Crystal & Space group & Theory & Result \\
\hline
trigonal Li3HF2 & #156 & HSE06 hybrid DFT & calculated smallest direct band-gap energy E_g,dir 7.00 eV; calculated band gap including spin-orbit coupling 6.06 eV \\
La8Pd5Pt & I-4 & r2SCAN meta-GGA & average Bader charge of La 1.29 e; average Bader charge of Pd -1.67 e; average Bader charge of Pt -1.98 e \\
monoclinic MgAl2GeO6 & #15 & r²SCAN shifted to the HSE06 gap & principal refractive index at 589 nm (3° from a) 1.67; n (E ∥ b, λ = 589 nm) 1.68; RI at 589 nm (close to the ab-plane normal) 1.73 \\
monoclinic CoPd2Se6 & #12 & r²SCAN+rVV10 & occupation n_3d per Co atom 7.7; mean energy of the filled cobalt 3d states measured from the Fermi level -1.63 eV; occupation n_4d per Pd atom 8.7; mean energy of the filled palladium 4d states measured from the Fermi level -3.96 eV; occupation n_4p per Se atom 4.3; mean energy of the filled selenium 4p states measured from the Fermi level -3.26 eV \\
tetragonal Pt2NiGa & #123 & r2SCAN meta-GGA & net spin moment 0.22 μ_B/atom \\
monoclinic Rh4GeAs3 & #6 & r2SCAN meta-GGA & CIELAB lightness 77; CIELAB a* (+ red, − green) -1; CIELAB b* 3; chroma C* 3 \\
tetragonal NaAlGe & #129 & r2SCAN meta-GGA & magnitude of the Al quadrupole coupling constant 1.14 MHz; highest-frequency Al NQR line 0.341 MHz; zz component of the Ge electric-field-gradient tensor in its principal axis system -0.84 ×10²¹ V/m²; η_Q(Ge) 0.00; magnitude of the Ge quadrupole coupling constant 3.96 MHz; highest-frequency Ge NQR line 0.660 MHz \\
cubic RaSrMgWO6 & #216 & r2SCAN meta-GGA & closest W–O contact distance 1.93 Å; closest Mg–O contact distance 2.11 Å; closest Ra–O contact distance 2.86 Å; closest Sr–O contact distance 2.86 Å \\
tetragonal CuAuGa2Se4 & #121 & r2SCAN meta-GGA & absorption cross section per particle volume (C_abs/V) for a small sphere immersed in water, 400 to 700 nm 6.9 μm²/μm³; absorption cross section per particle volume (C_abs/V) for a small sphere immersed in water, 700 to 1350 nm 3.1 μm²/μm³ \\
monoclinic C16H8I2N2O2 & #14 & r²SCAN+rVV10 & occupation n_2p per N atom 3.5; VBM-referenced center of mass of the occupied N 2p partial DOS -6.54 eV; occupation n_5p per I atom 4.9; VBM-referenced center of mass of the occupied I 5p partial DOS -2.32 eV \\
Sr2LaCu2GaO7 & Ima2 & r2SCAN meta-GGA & Néel temperature T_N 209 K; magnetic transition temperature from mean-field theory (MFT) 367 K; Curie–Weiss temperature -312 K; bandwidth of the spin-wave dispersion 432 meV; maximum spin-wave velocity 140 km s⁻¹ \\
triclinic C17H16N2O4 & #2 & r²SCAN+rVV10 & m_e* (DOS) 6.9 m_0; CB effective density of states at 300 K 4.5e+20 cm⁻³; energy separation between the two lowest conduction bands 0.14 eV; hole effective mass 12 m_0; DOS effective mass m*_DOS (holes) 11 m_0; VB effective density of states at 300 K 9.2e+20 cm⁻³ \\
tetragonal Sr2Sc2Bi2As & #139 & r²SCAN+rVV10 & mean ε2 over 800–2500 nm (interband only, no Drude term) 8.1 \\
monoclinic SrBOF3 & #14 & r2SCAN meta-GGA & energy spacing of the two uppermost valence bands 0.00 eV \\
LaAu9Zn3 & C2/m & r2SCAN meta-GGA & density of states at the Fermi level with spin-orbit coupling 0.34 per eV per atom \\
cubic MnCoNiSb & #216 & r2SCAN meta-GGA & formation energy per atom -0.11 eV per atom \\